compound	space group	case	method	remark	valence band maximum below the vacuum level [eV]
NbNiO4(110) surface	No. 109	slab thickness = 9.3 Å	hybrid DFT (HSE06)	-	8.39
AgCsTeCl6(11-20) surface	No. 149	slab thickness = 10.4 Å	HISS	-	7.56
In5PAs3Sb(100) surface	No. 44	slab thickness = 8.7 Å	DFT (LDA)	-	4.90
PtSe2	R-3m	sheet, 1 layer	HSEsol	doubtful: this k-mesh is coarse for a metal	6.16
Mo2WSe4Te2	-	Bi_Se center (site 2 of 4) in a sheet, 1/12 substitution	optB86b-vdW	doubtful	5.40
Rb2NaIrCl6	P-3m1	(11-20) surface, 7.0 Å film	BLYP	-	4.95
TiSn4S5Se5	Cm	sheet, 1 layer	rVV10	-	5.99
TaScO4(100) surface	No. 31	slab thickness = 7.8 Å	HISS+SOC	-	9.12
Hg2SeTe(100) surface	No. 31	slab thickness = 6.7 Å	DFT (r2SCAN)	-	5.29
CrLiRb2I6(10-10) surface	No. 164	slab thickness = 13.6 Å	DFT (r2SCAN)	-	5.51
AuCs5Br4(001) surface	No. 139	slab thickness = 18.0 Å	DFT (PBEsol)	-	4.76
BiZnSrH(11-20) surface	No. 156	slab thickness = 9.0 Å	DFT (PBEsol)	-	4.29